We ran r²SCAN+rVV10 on CuDy2RbSe4 (space group #63) and found that its root-mean-square displacement of Rb along one axis at 298 K is 0.121 Å, its root-mean-square displacement of Dy along one axis at 298 K is 0.092 Å, its root-mean-square displacement of Cu along one axis at 298 K is 0.119 Å and its root-mean-square displacement of Se along one axis at 298 K is 0.096 Å. We ran r²SCAN+rVV10 on Ba4I2SeTe (space group #10) and found that its root-mean-square displacement of Ba along one axis at 298 K is 0.121 Å, its root-mean-square displacement of Te along one axis at 298 K is 0.116 Å, its root-mean-square displacement of Se along one axis at 298 K is 0.120 Å and its root-mean-square displacement of I along one axis at 298 K is 0.128 Å. When Mg9Si5 (space group P63/m) is calculated with r²SCAN, the root-mean-square displacement of Mg along one axis at 298 K is 0.107 Å and the root-mean-square displacement of Si along one axis at 298 K is 0.098 Å. We ran r²SCAN on AlBiO6Pt (space group #163) and found that its root-mean-square displacement of Bi along one axis at 298 K is 0.052 Å, its root-mean-square displacement of Pt along one axis at 298 K is 0.048 Å, its root-mean-square displacement of Al along one axis at 298 K is 0.061 Å and its root-mean-square displacement of O along one axis at 298 K is 0.073 Å. When phenakite-type Li2O4Se is calculated with r²SCAN, the root-mean-square displacement of Li along one axis at 298 K is 0.123 Å, the root-mean-square displacement of Se along one axis at 298 K is 0.093 Å and the root-mean-square displacement of O along one axis at 298 K is 0.121 Å. When Cr3NiO24S6 (space group #146) is calculated with r²SCAN+U, the root-mean-square displacement of Ni along one axis at 298 K is 0.083 Å, the root-mean-square displacement of Cr along one axis at 298 K is 0.071 Å, the root-mean-square displacement of S along one axis at 298 K is 0.075 Å and the root-mean-square displacement of O along one axis at 298 K is 0.110 Å. When Li5NbO5 (space group #15) is calculated with r²SCAN, the root-mean-square displacement of Li along one axis at 298 K is 0.111 Å, the root-mean-square displacement of Nb along one axis at 298 K is 0.066 Å and the root-mean-square displacement of O along one axis at 298 K is 0.092 Å. When Ge3Ti5 (space group #193) is calculated with r²SCAN, the root-mean-square displacement of Ti along one axis at 298 K is 0.068 Å and the root-mean-square displacement of Ge along one axis at 298 K is 0.066 Å. When Ti4GaC3 (space group P63/mmc) is calculated with r²SCAN, the root-mean-square displacement of Ti along one axis at 298 K is 0.052 Å, the root-mean-square displacement of Ga along one axis at 298 K is 0.094 Å and the root-mean-square displacement of C along one axis at 298 K is 0.059 Å. When KPrTe4 (space group #125) is calculated with r²SCAN+rVV10, the root-mean-square displacement of K along one axis at 298 K is 0.156 Å, the root-mean-square displacement of Pr along one axis at 298 K is 0.111 Å and the root-mean-square displacement of Te along one axis at 298 K is 0.122 Å. We ran r²SCAN+rVV10 on H4N2NaRb (space group #62) and found that its root-mean-square displacement of Rb along one axis at 298 K is 0.159 Å, its root-mean-square displacement of Na along one axis at 298 K is 0.144 Å, its root-mean-square displacement of N along one axis at 298 K is 0.159 Å and its root-mean-square displacement of H along one axis at 298 K is 0.229 Å. We ran r²SCAN on AlInO3 (space group #148) and found that its root-mean-square displacement of In along one axis at 298 K is 0.061 Å, its root-mean-square displacement of Al along one axis at 298 K is 0.060 Å and its root-mean-square displacement of O along one axis at 298 K is 0.067 Å.